formula, symmetry, method, remark, "energy of mixing ΔE_mix (reference states: NaHF₂ and NaHCl₂, both in space group Pnnm) [meV atom⁻¹]"
Na₂H₂Cl₃F, Pm, DFT-r2SCAN, doubtful: the cell and its end members may not have kept one structure, 19.69